Within LDA, BrClH4Hg2N2 (space group Pmm2, #25) (remark: doubtful: it includes the strain energy of another functional's geometry) is found to have a ΔE_mix vs. Pmma H2HgNCl and Pmma H2HgNBr of 3.475 meV atom⁻¹.
Within PBEsol, the neutral point defect Sn_Nb (next to 6 Sn and 8 V) in Nb3Sn2V4 (space group P-3m1, #164) (36 atoms/cell) is found to have a DOS within ~0.4 eV of E_F of 0.980 states/eV per atom.
Within HSE06, a neutral Pb interstitial in Zr3PbO8 (space group I-42m) (24-atom cell) is found to have a maximum atomic displacement in the host lattice of 1.911 Å.
Within HSE06, InNb6S8 (space group P3, #143) is found to have an E_f of -1.2 eV/atom.
The (100) face of AuHf2Rh2 (space group P4/mbm, #127) (d_slab = 11.0 Å) was studied in r²SCAN (remark: doubtful), where its DOS within ~0.2 eV of E_F equals 0.494 states/eV per atom.
Within PBEsol, a neutral N vacancy (next to 3 Cr and 3 W) in W2MoCrN4 (space group P-6m2) (32-atom cell) is found to have a DOS within ~0.4 eV of E_F of 0.457 states/eV per atom.
The point defect In_Ge (site 1 of 3) in Ge3Si2 (space group C2/c, #15) (1 out of 18) was studied in vdW-DF3-opt2 (remark: doubtful: it includes the strain energy of another functional's geometry), where its substitution energy equals 1.0 eV.
The (100) face of N2TiZr2 (space group C2/m, #12) (d_slab = 9.2 Å) was studied in LDA, where its DOS within ~0.2 eV of E_F equals 0.857 states/eV per atom.
Within TASK, the point defect Ga_Ge in As3GeIr4La2 (space group P-4m2, #115) (1 out of 4) is found to have a DOS within ~0.4 eV of E_F of 0.480 states/eV per atom.
Within PET-MAD-S 1.6 (machine-learned potential), the (010) face of Ag2RaS4Sn (space group I222, #23) (d_slab = 3.6 Å) is found to have a specific surface energy of 0.3 J m⁻².
Within BEEF-vdW, Hf2Zn2Ga (space group P4/mbm) is found to have a DOS within ~0.4 eV of E_F of 0.482 states/eV per atom.
In the lab, undoped GeO2 (rutile, P42/mnm) shows a band gap of 4.6 eV. The point defect Fe_Ge in α-cristobalite germania (1 out of 8) was studied in r²SCAN, where its calculated max. energy gap near E_F equals 1.182 eV and its calculated HOMO-LUMO gap equals 1.182 eV.
The neutral point defect Vac_Ir (site 3 of 3) in Ir2RhW (space group Amm2, #38) (32 atoms/cell) was studied in PBEsol, where its DOS within ~0.4 eV of E_F equals 0.613 states/eV per atom.
The (001) face of Co2Ni2Ru (space group C2/m, #12) (d_slab = 10.6 Å) was studied in PBEsol, where its DOS within ~0.2 eV of E_F equals 1.617 states/eV per atom, its spin polarization near the Fermi level equals -25.60 % and its largest on-site spin moment equals 1.691 μ_B.
The point defect F_O in O6RuScSr2 (space group R-3, #148) (1 out of 18) was studied in r²SCAN (remark: not the ground state), where its lattice parameter a equals 5.661 Å, its lattice constant c equals 13.80 Å, its average nearest-neighbor distance at the 2-coordinate dopant site equals 2.155 Å and its relative change in mean atomic volume equals 0.551 %.
Within WC, the (100) surface of MgCdZn4O6 (space group C2/m) (6.5 Å film) is found to have an ionization energy of 5.4 eV.
As3Sb5Se12 (space group Pm, #6) was studied in r2SCAN+rVV10 (remark: doubtful: it includes the strain energy of another functional's geometry), where its E_f equals -0.2 eV/atom.
C2Ge2SiSn3 (space group Pm, #6) was studied in PBEsol (remark: doubtful: the cell and its end members may not have kept one structure), where its ΔE_mix vs. Pm Ge5SiC2 and Pm Sn5SiC2 equals 54.64 meV atom⁻¹.
The (101) face of Al2Co3W (space group P4/mmm, #123) (d_slab = 7.9 Å) was studied in HSE06, where its work function Φ equals 4.1 eV.
AuGa2SnSr (space group Imm2, #44) was studied in LDA, where its DOS within ~0.2 eV of E_F equals 0.322 states/eV per atom.
Within PET-OMat-S (machine-learned potential), CrLi2NaO4 (space group I-42m, #121) is found to have an elastic stiffness c44 of 41.67 GPa, a Poisson's ratio (Voigt–Reuss–Hill average) of 0.296, a longitudinal wave velocity of the polycrystalline aggregate of 5.730 km s⁻¹, a polycrystalline shear wave velocity of 3.085 km s⁻¹ and a Debye temperature (elastic) of 450.4 K.
CrI3Rb (space group P-1, #2) was studied in PBEsol, where its lattice parameter a equals 6.720 Å, its b lattice parameter equals 7.869 Å and its lattice constant c equals 7.869 Å.
The neutral point defect As_Sb (site 3 of 4) in Al3As4Ga5Sb4 (space group Cm, #8) (32-atom supercell, elemental reference states) was studied in HSE06 (remark: doubtful: it includes the strain energy of another functional's geometry), where its defect formation enthalpy ΔH_f equals -0.6 eV.
The (001) face of AgHfTa (space group P4/nmm, #129) (d_slab = 9.6 Å) was studied in r2SCAN+D3(BJ), where its work function Φ equals 4.2 eV.